crystal  space group  case  functional  work function [eV]
Ba3Pd2Ge4  -  film, in (110) orientation,, thickness t ≈ 8 Å (ordered-cell indices), Pt substitution at the outermost Pd sites  DFT-PBEsol  3.21
Ag5BiTe6  C2/m  (010) surface, 6.2 Å film  DFT-PBEsol  4.78
(11-20)-oriented trigonal Ge3Si2C surface  #156  film 5.5 angstroms in thickness  GAM  4.47
Hf4CuZn3  P4/mmm  (110) surface, 9.1 Å film  DFT-r2SCAN  4.28